Computed values

## Ba$_{2}$Pd$_{4}$InSn$_{3}$ (C222), Au$_\text{Pd}$ (site 2 of 3), sublattice concentration 1/12
GGA-PBEsol results
substitution energy: 0.27 eV

## Nb4VC5 (C2/m)
MACE-MPA-0 (machine-learned potential) results
bulk modulus: 314 GPa

## NbRh (P4/mmm), Cu substituting for Rh, 1 in 16
HSE06 results
remark: doubtful
substitution energy: 1.18 eV

## Ta$_{3}$Fe (Pm$\bar{3}$n)
r²SCAN results
density of states within about 0.4 eV of the Fermi level: 0.687 states/eV per atom

## CdVO3 (Pnma), neutral O vacancy (1-fold site), 40-atom cell
GGA-PBEsol results
net spin moment of the cell: 8 μB
largest spin moment on one atom: 0.759 μB

## InGeI3 (Cmcm)
HSE06 results
calculated widest gap near the Fermi level: 2.138 eV
calculated gap between filled and empty levels: 2.138 eV

## Ba$_{2}$Au$_{2}$Sn (Immm), (100) slab, 7.1-Å-thick slab
r²SCAN+D3(BJ) results
work function: 2.69 eV

## SrPt$_{3}$P (C2/m)
r²SCAN+SOC results
density of states within about 0.4 eV of the Fermi level: 0.395 states/eV per atom

## UPS (P4/nmm), (100) slab, 7.4-Å-thick slab
PBEsol+D4 results
work function: 3.99 eV

## intermetallic UFe4Sn2 (P42/mnm), (100) slab, d_slab = 10.6 Å
r²SCAN results
remark: doubtful
density of states within about 0.2 eV of the Fermi level: 0.857 states/eV per atom
spin polarisation near the Fermi level: -36.44 %
largest spin moment on one atom: 2.932 μB

## IrPtGe2 (P21/m), (010) surface, 5.5 Å film
r²SCAN+SOC results
remark: doubtful
density of states within about 0.2 eV of the Fermi level: 0.463 states/eV per atom

## MnFe$_{2}$Ni$_{2}$ (P4/mmm)
GGA-PBEsol results
remark: doubtful: it relaxed to a cell whose proportions differ from the given one's by over 8%
transverse speed of sound in a polycrystal: 3.635 km/s
elastic Debye temperature: 547.8 K

## NbNiSn (F$\bar{4}$3m), (110) slab, 6.3-Å-thick slab
HSE06 results
work function: 4.56 eV

## Ag2Cu2In (R-3m), (10-11) surface, 5.0 Å film
r²SCAN+D3(BJ)-ATM results
density of states within about 0.2 eV of the Fermi level: 0.345 states/eV per atom

## KZnP, (11$\bar{2}$0) slab, ≈10-Å-thick layer with the outermost K substituted by Cs, indices in the ordered crystal's lattice basis
SCAN+rVV10 results
ionization potential: 3.27 eV

## ZrTi$_{2}$WN$_{2}$ (Amm2), (010) slab, 10.4-Å-thick slab
LDA results
density of states within about 0.2 eV of the Fermi level: 0.787 states/eV per atom